DFT results

reaction Ru(cymene)(tmm)* → Ru(CH2C(CH)CH2)(cymene)* + H* on Ru(0001) precovered with 7.5 NH per nm², 1.59 nm² cell, cymene: p-cymene, tmm: trimethylenemethane by rev-vdW-DF2 (remark: this method missed its lab check on clean surfaces' barriers; the layer has a lower arrangement that the search missed; any barrier to entering the layer is left out) => E_TS relative to the gas-phase reactant -0.10 eV
reaction Ir(C2H4)2(Cp)* → Ir(C2H4)2* + (Cp)* on Ir(111) precovered with 1.9 (Cp) per nm², 1.61 nm² cell by RPBE//rev-vdW-DF2 (remark: the layer has a lower arrangement that the search missed; the path may rise further; any barrier to entering the layer is left out; only an estimate, as no saddle converged) => E_TS relative to the gas-phase reactant 2.09 eV
dissociation of adsorbed CH3CH(CH3)OH into adsorbed CH3CH(CH3)O and H on Cl-precovered Rh(111) (6.0 Cl atoms per nm²), 1.01 nm² cell by optB88-vdW//rev-vdW-DF2 (remark: the same calculation in rev-vdW-DF2 missed its lab check on clean surfaces' barriers; any barrier to entering the layer is left out) => E_TS relative to the gas-phase reactant 0.18 eV
TiF4* → TiF3* + F* elementary reaction on Al-terminated Al3Ti ((110) facet) with an F precoverage of 15.0 per nm², 1.4 nm² cell by rev-vdW-DF2 (remark: this method missed its lab check on clean surfaces' barriers; the layer has a lower arrangement that the search missed; the surface itself rearranges; the layer rearranges into a higher form than its reference, and a lower one may exist; may include a further rebuilding of the surface; a lower path, on which other bonds change too, may exist; only an estimate, as no saddle converged) => E_TS relative to the gas-phase reactant 2.24 eV
the reaction H2O* → OH* + H* on Mo(321) precovered with 1.2 C6H6 per nm², 1.67 nm² cell by rev-vdW-DF2 (remark: this method missed its lab check on clean surfaces' barriers; any barrier to entering the layer is left out) => E_TS relative to the gas-phase reactant -0.45 eV
the reaction Ni(tmeda)Cl2* → Ni(tmeda)Cl* + Cl* on Ni/Si-terminated NiSi(111) precovered with 5.2 Cl per nm², 1.54 nm² cell, tmeda: tetramethylethylenediamine by rev-vdW-DF2 (remark: this method missed its lab check on clean surfaces' barriers; the layer rearranges into a higher form than its reference, and a lower one may exist; the search may have missed a lower arrangement of the layer; any barrier to entering the layer is left out) => E_TS relative to the gas-phase reactant -1.14 eV
dissociation of adsorbed RuH2(PF3)4 into RuH(PF3)4* and H* on Al-terminated RuAl(100) bearing 4.3 C2H5 per nm², 1.61 nm² cell by r2SCAN+rVV10//rev-vdW-DF2 (remark: the same calculation in rev-vdW-DF2 missed its lab check on clean surfaces' barriers; the program warned about an electronic state) => E_TS relative to the gas-phase reactant 0.67 eV